Simulation summary

DFT-r2SCAN predicts that substitutional B on Si sites at the (114)[1-10] symmetric tilt grain boundary of C11b-MoSi2 (solute swapped for a Si atom 2.6 Å from the plane of the boundary, one per 0.81 nm² of boundary area) (remark: not checked against measurements) has an energy change on moving the solute from a substitutional site in bulk MoSi2 to the segregation site of -0.41 eV.
DFT-r2SCAN gives silicon substituted on an Mo site at the coincidence interface of tetragonal MoSi2(110) with O-terminated low (α) quartz SiO2(0001) (antisite at an Mo site, 1.3 Å from the interface plane, 1.59 nm² of interface per antisite, matching 9:7 surface unit cells, rotated 19°, SiO2 at 4.4% and 4% strain) (remark: not checked against measurements; an idealized interface, with no sites tried inside the SiO2; the partner has distorted) an energy change on moving the solute from a substitutional site in bulk MoSi2 to the segregation site of -6.26 eV.